Simulation summary

VTaS5 [I4mm], at 3 GPa | DFT (PBEsol) | ΔV/V_0 -5.360 %
Nb5ZrN6 [R32], at 3 GPa | DFT (PBEsol) | ΔV/V_0 -0.898 %
Cu3SbSe4 [R3m], at 3 GPa | DFT (PBE) | ΔV/V_0 -4.649 %
MoNbS3Se [P3m1], at 3 GPa | PBE+D3(BJ) | ΔV/V_0 -4.720 %